{"compound": "CH3NH2 adsorbate on D0₂₃-type ZrAl3(110), Al termination", "method": "r²SCAN+rVV10//rev-vdW-DF2", "remark": "the same calculation in rev-vdW-DF2 missed its lab check on binding energies", "harmonic Gibbs free energy of adsorption at 10 Pa and 200 °C [eV]": 0.00, "harmonic Gibbs free energy of adsorption at 10 Pa and 300 °C [eV]": 0.24, "harmonic Gibbs free energy of adsorption at 10 Pa and 400 °C [eV]": 0.48}